| Formula | Symmetry | Case | lab value | Theory | Remark | Result |
|---|---|---|---|---|---|---|
| beryllium selenide Be5Se7 | Cm | no spin | - | r2SCAN+rVV10 | - | computed minimum vertical gap between the valence and conduction bands 0.79 eV |
| tungsten molybdenum iron germanide WMo2Fe3Ge3 | P3m1 | (0001) face, no spin | - | r2SCAN | may be polar | surface formation energy 2.5 J m⁻² |
| barium platinum oxide Ba3PtO4 | I4/mmm | - | - | r2SCAN | - | average volume per atom 18 Å³ per atom |
| Fe17V2O4(PO4)11 | P1 | - | - | r2SCAN+U | the magnetic order is undecided | energy gain of the FM state over the most stable alternative spin configuration -11.4 meV per magnetic atom |
| orthorhombic lead hafnate | Pbam | - | bulk modulus 142 GPa (orthorhombic perovskite) | r2SCAN | - | compression modulus 135 GPa |
| Mo3Co2Si3 | P63/mcm | - | - | r2SCAN | - | formation energy -0.4 eV per atom |
| sodium cuprate(III) | Pnnm | - | - | r2SCAN+U | - | volumetric mass density 4.39 g cm⁻³; decomposition energy (negative if stable) 28 meV/atom |
| thorium titanium nitride Th2TiN4 | Cmce | - | - | r2SCAN | - | shear modulus 113 GPa; elastic modulus 286 GPa |